{"formula": "trigonal Mo3N6TiZr2", "sg": "P312, No. 149", "xc": "DFT-HSE06", "density of states N(E) averaged over approximately EF ± 0.4 eV [states/eV per atom]": 0.258}
{"formula": "tetragonal AuV8(100) surface", "sg": "I4/mmm, No. 139", "case": "4.4 Å film", "xc": "HISS", "E_vac − EF [eV]": 3.6}
{"formula": "hexagonal IrLuSn(10-10) surface", "sg": "P-62m, No. 189", "case": "12.9 Å film", "xc": "BEEF-vdW", "remark": "doubtful", "density of states N(E) averaged over approximately EF ± 0.2 eV [states/eV per atom]": 0.635}
{"formula": "tetragonal AuGeZr4", "sg": "P4/mcc, No. 124", "xc": "DFT-PBEsol", "density of states N(E) averaged over approximately EF ± 0.4 eV [states/eV per atom]": 0.949}